SiC (P63mc), Sn on Si's site at the threading edge (a-type) dislocation, 4H polytype, Burgers vector 1/3⟨11-20⟩, line along [0001], glide plane (1-100), lowest core structure found, one defect per 10.1 Å of line by dielectric-dependent r²SCAN hybrid on r²SCAN geometries (remark: the same calculation in r2SCAN missed its lab check in Si; may not be converged with the cell's size; a better reconstructed core would probably bind less) -> defect–dislocation interaction energy at defect charge q = 0, with attraction counted as positive 2.37 eV
cubic Si (Fd-3m), interstitial W at the perfect 60° dislocation, Burgers vector 1/2⟨110⟩, line along ⟨110⟩, glide plane (111), core structure: glide set, with a 5/7 ring and its core atoms paired along the line, one defect per 15.4 Å of line by HSE06 on r²SCAN geometries (remark: the same calculation in r2SCAN missed its lab check) -> defect–dislocation interaction energy at defect charge q = 0, with attraction counted as positive 0.65 eV, defect–dislocation interaction energy at defect charge q = +1, with attraction counted as positive 0.61 eV
cubic GaAs (F-43m), interstitial Li at the As core of the 30° Shockley partial, Burgers vector 1/6⟨112⟩, line along ⟨110⟩, glide plane (111), core structure: glide set, with its core atoms paired along the line, one defect per 16.0 Å of line by DFT-r2SCAN (remark: this method missed its lab check in Si; includes the potential of a charged line, which depends on the cell) -> dislocation binding energy for a Fermi level 0.1 eV above the valence band maximum, positive if attractive -0.04 eV, dislocation binding energy for a Fermi level 0.65 eV above the valence band maximum, positive if attractive 0.94 eV